First-principles data

## bare W(110) as against amorphous SiO2 with 4.1 × 10¹⁴ OH/cm², initial uptake of tris(dimethylamino)silane after the inhibitor (dimethylamino)trimethylsilane (100 Pa; a full layer wherever it stays), precursor at 10 Pa
transition-state theory on rev-vdW-DF2//r2SCAN+rVV10 (no better than guessing on published processes) results
remark: this method missed its lab check on sticking probabilities; first steps on ideal surfaces, not a film's selectivity; one patch of a glass that a learned potential made; the limits are for a further step that takes 1 s or no time; the slab has a lower form; this approach missed its lab check on selectivity; uptake on SiO2 is rough; uptake on W(110) may be too high
lower limit of the common logarithm of the W(110)-to-SiO2 uptake-rate ratio at 150 °C: -2.2
lower limit of the common logarithm of the W(110)-to-SiO2 uptake-rate ratio at 250 °C: -4.4
upper limit of log10 of the uptake rate on W(110) over that on SiO2 at 150 °C: 8.7
upper limit of log10 of the uptake rate on W(110) over that on SiO2 at 250 °C: 6.9